DFT results

Crystal	Space group	System	Functional	Maximum site-projected spin moment [Bohr magnetons]
NiGeO3	R-3	(11-20) face, slab thickness = 7.4 Å	HSE03	1.743
VSe2	P-6m2	-	SCAN+rVV10	1.141